## Ir3Y5 in Cc
r2SCAN meta-GGA results
DOS within ~0.4 eV of E_F: 0.664 states/eV per atom